Computed values

| crystal | space group | theory | magnetic moment [μB per atom] |
|---|---|---|---|
| Ca4AsCl5 | Cmmm | r2SCAN | 0.00 |
| Na3AlTe3 | P21/c | r2SCAN+rVV10 | 0.00 |
| Li6AgCd2 | R-3m | r2SCAN | 0.00 |
| NbRuBe4 | F-43m | r2SCAN | 0.00 |